First-principles data

TiMgCu2O4 (P2/c, no. 13) was studied in HSE06, where its calculated least direct gap equals 2.71 eV.
The (11-21) face of Mg15Te4Se11 (P3m1, no. 156) was studied in r²SCAN, where its surface energy equals 0.50 J/m².
SnCs4F3 (I-43m, no. 217) was studied in r²SCAN, where its density equals 4.48 g/cm³, its energy above competing phases equals 51 meV/atom and its cohesive energy equals 3.27 eV/atom.
V5CrF24 (P-1, no. 2) was studied in PBE0, where its formation energy equals -3.00 eV per atom.
Within derived from HSE06, and from the study of doping limits (r²SCAN+rVV10, against HSE06's band edges), InZnY3CaSe8 (Pmn2_1, no. 31) is found to have a span between the two doping limits of 0.61 eV.
Within r²SCAN, Be3Zr2O7 (P-421m) is found to have a shear modulus of 115 GPa and a Young's modulus of 289 GPa.
A cadmium-for-indium substitution in AlInAgLiO4 (P2_1/m, no. 11) was studied in the study of a defect (r²SCAN, against HSE06's band edges), where its defect's formation energy in mid-gap, under the growth that favours it equals 0.50 eV.
Within r²SCAN+U, KFeSi4O10 (P21212) is found to have a shear modulus of 23 GPa and a Young's modulus of 59 GPa.
The (2-1-13) face of ScLaSrGeO6 (R3, no. 146) was studied in r²SCAN, where its surface energy equals 1.27 J/m².
Cu2Hf (I4/mmm, no. 139) was studied in r²SCAN, where its density equals 11.45 g/cm³, its energy above competing phases equals 59 meV/atom, its cohesive energy equals 4.86 eV/atom and its states at Fermi level equals 0.46 per eV per atom.
Within r²SCAN, RePt (R-3m) is found to have a volume of 14.8 Å³ per atom.
The neutral oxygen vacancy in Mo4ErNa5O16 (I4_1/a, no. 88) (O-rich) was studied in r²SCAN, where its formation energy equals 5.12 eV.
Within r²SCAN, SrAs2O6 (P6_3/mcm, no. 193) is found to have a volume of 12.4 Å³ per atom.
Within r²SCAN, InZrCo2 (Fm-3m, no. 225) is found to have a largest atomic moment of 1.46 μB, a magnetisation of 0.00 T, a size of the spin polarisation at Fermi level of 0.00 % and a lead of parallel spins over the best other order of -115 meV per magnetic atom.
Mo2Ag6O9 (R-3m, no. 166) was studied in r²SCAN, where its density equals 6.35 g/cm³, its energy above competing phases equals 51 meV/atom and its cohesive energy equals 4.24 eV/atom.
The (100) face of c-trizirconium tetranitride was studied in r²SCAN, where its surface energy equals 2.10 J/m².
Within r²SCAN, Pd2MgNd2 (P4/mbm, no. 127) is found to have a formation energy of -0.73 eV per atom.
Within r²SCAN, Mo3NbB5 (I4_1/amd, no. 141) is found to have a net magnetic moment of 0.00 μB per atom.
Within r²SCAN+rVV10, the (102) face of Zr2S (Pnma, no. 62) is found to have a surface energy of 1.70 J/m².
Within r²SCAN+rVV10, MnSn3O8 (Pmmm) is found to have a shear modulus of 103 GPa and a Young's modulus of 266 GPa.
Sc5KS6 (P-3m1, no. 164) was studied in r²SCAN, where its calculated band gap equals 0.00 eV.
Within the study of adsorption in HSE06+D4 (starting from r²SCAN's structures), the (001) face of Au3Cu5Te (P4/nmm, no. 129) is found to have an adsorption energy of H by HSE06+D4 of 0.80 eV, an adsorption energy of CO by HSE06+D4 of -0.79 eV and an adsorption energy of H less that of CO by HSE06+D4 of 1.59 eV.
Pt9Pd4Hf2 (I4/m, no. 87) was studied in r²SCAN, where its density equals 17.90 g/cm³, its energy above competing phases equals 72 meV/atom, its cohesive energy equals 5.91 eV/atom and its states at Fermi level equals 0.59 per eV per atom.
La3AlTe6 (Cmc21) was studied in r²SCAN, where its net magnetic moment equals 0.00 μB per atom.